Calculated properties

* Fe2La2O3S2 (space group No. 139), NSP calculation: DFT-r2SCAN electronic density of states near the Fermi level (within about 0.2 eV) 0.941 states/eV per atom
* TaTi3C2Ge2 (space group Pmm2): DFT-r2SCAN electronic density of states near the Fermi level (within about 0.2 eV) 0.528 states/eV per atom
* Ag4Mg2Sr (space group No. 139), ε = +3% along [110], all other strain components zero: DFT-HSE06 (remark: doubtful) electronic density of states near the Fermi level (within about 0.2 eV) 0.220 states/eV per atom
* Ir3Si (space group I4/mcm), -3% biaxial strain in the (110) plane: DFT-PBEsol (remark: doubtful: the average over energy may be far from the value at the Fermi level itself, and can even change the other way) electronic density of states near the Fermi level (within about 0.2 eV) 0.593 states/eV per atom